AgGaTe2 (space group I-42d) | DFT-HSE06 | calculated largest energy gap near the Fermi level: 1.177 eV | calculated HOMO-LUMO energy gap ΔEHL: 1.177 eV; vs lab value: band gap 1.32 eV (chalcopyrite, 298 K, direct)
2H-MoSe2 (space group P63/mmc) | M06 | calculated largest energy gap near the Fermi level: 2.091 eV | calculated HOMO-LUMO energy gap ΔEHL: 2.091 eV; vs lab value: band gap 1.1 eV (2H, bulk, indirect)